DFT results

Within harmonic transition-state theory on rev-vdW-DF2, HCOOH* → CHOH* + O* on Ru(0001) with 1.3 chd per nm² (1.59 nm² cell, chd: 1,3-cyclohexadiene) (remark: this method missed its lab check on clean surfaces' barriers; the search may have missed a lower arrangement of the layer; any barrier to entering the layer is left out) is found to have a log10 of the probability of reaction per impinging gas molecule at 300 °C, provided the layer does not block it of -3.4.
the Mo–(CH3)3CN bond scission step Mo((CH3)3CN)2(N(CH3)2)2* → Mo((CH3)3CN)(N(CH3)2)2* + (CH3)3CN* on an Mo(321) surface carrying 7.8 O atoms nm⁻² (1.67 nm² cell) was studied in harmonic transition-state theory on r²SCAN+rVV10//rev-vdW-DF2 (remark: the same calculation in rev-vdW-DF2 missed its lab check on clean surfaces' barriers; may be too fast, as any rise to the separated fragments isn't counted), where its log10 of the probability of reaction per impinging gas molecule at 300 °C, provided the layer does not block it equals 0.0.
the reaction Ir(EtCp)(cod)* → Ir(cod)* + (EtCp)* on Ir(111) precovered with 3.7 CO per nm² (1.61 nm² cell, cod: 1,5-cyclooctadiene) was studied in harmonic transition-state theory on r²SCAN+rVV10//rev-vdW-DF2 (remark: the same calculation in rev-vdW-DF2 missed its lab check on clean surfaces' barriers; the barrier may be too high, as the path starts above the reactants' lowest state; any barrier to entering the layer is left out; DFT didn't follow the whole path; may be too fast, as any rise to the separated fragments isn't counted), where its log10 of the probability of reaction per impinging gas molecule at 300 °C, provided the layer does not block it equals -0.2.
Within harmonic transition-state theory on r²SCAN+rVV10//rev-vdW-DF2, the reaction Rh(Me-amd)(CO)2* → Rh(CH3NC(CH3)NCH2)(CO)2* + H* on Rh(111) precovered with 10.2 O per nm² (1.57 nm² cell, Me-amd: N,N'-dimethylacetamidinate) (remark: the same calculation in rev-vdW-DF2 missed its lab check on clean surfaces' barriers; any barrier to entering the layer is left out; the slab's lower magnetic state isn't used; may be too fast, as any rise to the separated fragments isn't counted) is found to have a log10 of the probability of reaction per impinging gas molecule at 300 °C, provided the layer does not block it of 0.0.